Simulation summary

DFT-r2SCAN gives substitutional hydrogen on the nitrogen site (H(N)) in beta-Si₃N₄ (P6₃/m) (N site at Wyckoff position 2c (3-fold axis), q = +2) (remark: rough, as a distortion around the defect is nearly unstable) a spring constant for stretching between hydrogen and the closest silicon atom of -0.2 eV/Å², a k_stretch(H–Si) for the 2nd closest Si atom to H of -0.8 eV/Å² and a spring constant for stretching between hydrogen and the 3rd closest silicon atom of -0.7 eV/Å².